First-principles data

amorphous InGaZnO4 with a low mass density of 5.24 g cm⁻³, O atom (neighbours Ga at 1.87 Å (which has 4 O), Zn at 1.89 Å (4 O), In at 2.12 Å (5 O)), defect-free, melt-quenched sample 1, broadened by 1 eV, energy scale aligned to the experimental peak of ZnO
functional: r2SCAN with half a core hole
remark: such values missed their lab check; a learned potential made the glass
onset of the O K-edge absorption (where the cross-section reaches 0.25 Mb): 531.79 eV
centroid of the O K-edge absorption (over 528 to 548 eV): 538.96 eV
peak energy of the O K-edge absorption (1st of 3 peaks): 533.7 eV
peak energy of the O K-edge absorption (2nd of 3 peaks): 538.7 eV
peak energy of the O K-edge absorption (3rd of 3 peaks): 545.5 eV